Calculated properties

- 4H-silicon carbide, hydrogen–carbon defect pair (Hᵢ–Cᵢ), ground-state configuration in each charge state: DFT-HSE06 (remark: not checked against measurements) defect relaxation volume in charge state +1 at EF = E_VBM 13.2 Å^3, trace of the relaxation volume tensor for q = +1, EF at the CBM 13.6 Å^3, change in formation energy per unit tensile biaxial strain in the (001) plane for charge state +1 with the Fermi level at the valence band maximum -374 meV/%, strain derivative of the defect formation energy for uniaxial stress along [100] (tensile strain positive), charge state +1, EF at the VBM, minimum over defect orientations -179 meV/%, max. dE_f/dε over orientations (uniaxial stress ∥ [100], tensile ε > 0, q = +1, EF = E_VBM) -86 meV/%